Calculated properties

the study of doping limits (r²SCAN+rVV10, against HSE06's band edges) gives Cu2SSe2Si in #36 a p-type doping limit above the valence-band top of -0.54 eV and a n-type doping limit below the conduction-band bottom of 1.11 eV.
the study of doping limits (r²SCAN, against HSE06's band edges) gives Se3SrZr in #62 a p-type doping limit above the valence-band top of -0.52 eV and a n-type doping limit below the conduction-band bottom of -0.53 eV.
the study of doping limits (r²SCAN+rVV10, against HSE06's band edges) predicts that NaS7W3 in #1 has a p-type doping limit above the valence-band top of 0.94 eV.
the study of doping limits (r²SCAN, against HSE06's band edges) gives La4O5Te in #164 a p-type doping limit above the valence-band top of -0.60 eV and a n-type doping limit below the conduction-band bottom of -0.03 eV.
the study of doping limits (r²SCAN, against HSE06's band edges) predicts that OsSSe in #29 has a p-type doping limit above the valence-band top of -0.38 eV and a n-type doping limit below the conduction-band bottom of -1.58 eV.
the study of doping limits (r²SCAN, against HSE06's band edges) predicts that Ca4PbO5 in I4/m has a p-type doping limit above the valence-band top of -0.03 eV and a n-type doping limit below the conduction-band bottom of 2.46 eV.
the study of doping limits (r²SCAN, against HSE06's band edges) gives BaO2Zn in #152 a p-type doping limit above the valence-band top of 0.46 eV.
the study of doping limits (r²SCAN, against HSE06's band edges) gives CuGePSe in #29 a p-type doping limit above the valence-band top of -0.47 eV and a n-type doping limit below the conduction-band bottom of 0.26 eV.
the study of doping limits (r²SCAN+rVV10, against HSE06's band edges) gives Al2HgSe3Te in #1 a p-type doping limit above the valence-band top of 0.75 eV, a n-type doping limit below the conduction-band bottom of 0.24 eV and a lower doping limit of 0.24 eV.
the study of doping limits (r²SCAN+rVV10, against HSE06's band edges) gives KLaTe2 in #166 a p-type doping limit above the valence-band top of 0.27 eV, a n-type doping limit below the conduction-band bottom of -0.44 eV and a higher doping limit of 0.27 eV.
the study of doping limits (r²SCAN+rVV10, against HSE06's band edges) predicts that FrDySe2 in R-3m has a p-type doping limit above the valence-band top of -0.48 eV, a n-type doping limit below the conduction-band bottom of -0.91 eV and a higher doping limit of -0.48 eV.
the study of doping limits (r²SCAN+rVV10, against HSE06's band edges) gives Ge3Nb8SiTe16 in #2 a p-type doping limit above the valence-band top of -1.08 eV and a n-type doping limit below the conduction-band bottom of -0.58 eV.